We ran DFT (r2SCAN) on a neutral Os vacancy in DyOs2Si2 [I4/mmm] (Os-rich) and found that its formation energy before geometry optimization is 2.06 eV and its change in total magnetic moment excluding 4f moments is 0.0 Bohr magnetons.
When a lithium atom occupying a gallium lattice site paired with interstitial fluorine (Li_Ga–F_i) in hexagonal GaN is calculated with hybrid DFT (HSE06) (remark: Li_Ga–F_i(0) can rearrange into a lower defect; Li_Ga–F_i can rearrange into a lower defect), the total magnetization for charge state q = 0 is 1 Bohr magnetons.
When a (20-1) slab of Ca3Ga2Ge4O14 [C2] (top layer O, then Ge, from the bulk band edges) is calculated with DFT (r2SCAN), the electron affinity is 3.52 eV.
We ran DFT (r2SCAN) on a barium atom occupying a hafnium lattice site paired with interstitial lithium (Ba_Hf–Li_i) in monoclinic HfO2 (remark: the host may rearrange around Ba_Hf–Li_i(+1)) and found that its E(+1/-1) - E_VBM is 0.62 eV.